Calculated properties

Within LC-ωPBE-D3(BJ)/SMD//B3LYP-D4, H3PO4-assisted aqueous hydrolysis of the Si-O bond of SiF3-OGe(OH)3 (a cluster model of SiGe's oxide) (3 additional explicit water molecules, 1 M etchant, associative mechanism) (remark: this method missed its lab check) is found to have a free energy of intermediate 5 (adduct) at 25 °C with respect to the separated reactants of 27.4 kJ/mol.

the silicon nitride wet-etch step in which H2O cleaves the Si-N bond of the model cluster Si(NH2)2(OH)-NHSiH3 in aqueous solution (pure water, 6 explicit water molecules added, via the associative pathway) was studied in r2SCAN-D4/SMD//B3LYP-D4 (remark: this method missed its lab check), where its free energy of intermediate 5 (adduct) at 25 °C with respect to the separated reactants equals -0.2 kJ/mol and its ΔG of the product complex vs. separated reactants (25 °C) equals -61.3 kJ/mol.